DFT results

[SevenNet-0 (machine-learned potential)] K2MgCl2I2 (I4/mmm): bulk modulus = 18 GPa
[DFT (PBEsol)] Y3Sc3AuSi2 (P-62m, #189): bulk modulus = 80 GPa
[PBE0] Mg2ZnCdHf2O8 (Imm2, #44): bulk modulus = 147 GPa
[DFT (PBEsol)] Ba10MgCd (I4/mmm, #139): bulk modulus = 10 GPa